Simulation summary

When the band of the torsion of OH bonded to Si (one mode per cell) at the reacting site before the step O-H* + Si(nPr)(OMe)3 → O-Si(OMe)3* + C3H8 on amorphous SiO2 with 4.1 OH per nm² (1.5 nm² cell) is calculated with rev-vdW-DF2 (remark: not checked against measurements; one small patch, and a learned potential made the glass; less sure, as it couples to atoms that were held), the absolute IR intensity A per cell (E-field perpendicular to the surface) is 18 km/mol.

When the band of the bend of GeH bonded to three Si (2 modes per cell) at the reacting site after the step SnH4(g) → SnH3* + H* (at neighbouring atoms of two dimers in one row (bare Ge and bare Ge)) on clean, 2×1-reconstructed (001) face of silicon (simulation cell of 2.4 nm²) is calculated with rev-vdW-DF2 (remark: not checked against measurements; the product may have lower forms), the absolute IR intensity A per cell (E-field perpendicular to the surface) is 0.3 km/mol.

When the band of the Si-N stretch of NH2 bonded to Si (3 modes per cell) at the reacting site before the step N-H* + Hf(NMe2)4 → N-Hf(NMe2)3* + HNMe2 on amorphous Si$_3$N$_4$ surface carrying 4.3 × 10¹⁴ NH$_2$/cm² and 4.3 × 10¹⁴ NH/cm² (simulation cell of 1.2 nm²) is calculated with DFT (PBEsol) (remark: not checked against measurements; one small patch, and a learned potential made the glass), the absolute IR intensity A per cell (E-field perpendicular to the surface) is 56 km/mol.

When the band of the O-H stretch of hydrogen-bonded OH bonded to two Al (the higher in wavenumber of 2 such; one mode per cell) at the reacting site after the step O-H* + O-HfCl3* → (O)2HfCl2* + HCl (earlier: HfCl4 binds at O-H and loses Cl as HCl) on hydroxylated (0001) surface of α-Al$_2$O$_3$ at a bridging OH coverage of 15.3 nm⁻² (simulation cell of 1.4 nm²) is calculated with DFT (PBEsol) (remark: not checked against measurements; the product may have lower forms), the absolute IR intensity A per cell (E-field perpendicular to the surface) is 0.3 km/mol.

When the band of the rock of CH3 bonded to N (mixed with the Hf-N stretch of N bonded to two C and Hf; skeletal bend at N bonded to two C and two Ru; the 4th highest in wavenumber of 4 such; 2 modes per cell) at the reacting site after the step Hf(NMe2)4 → Hf(NMe2)3* + NMe2* on uncovered (0001) face of ruthenium (simulation cell of 1.0 nm²) is calculated with DFT (PBEsol) (remark: not checked against measurements; the product may have lower forms), the absolute IR intensity A per cell (E-field perpendicular to the surface) is 4.2 km/mol.